DFT-PBEsol gives As$_{3}$Cd$_{2}$CsMg$_{2}$ in P$\bar{4}$m2 a directionally averaged hole effective mass (harmonic mean) of 0.242 m_e, an isotropic shear modulus μ (Hill approximation) of 18.64 GPa, an aggregate Young's modulus Y (VRH) of 46.30 GPa, a stiffness matrix element C11 of 77.60 GPa and a stiffness matrix element C12 of 14.26 GPa. DFT-PBEsol gives In3Ga2AlP6 in Pm a directionally averaged hole effective mass (harmonic mean) of 0.212 m_e.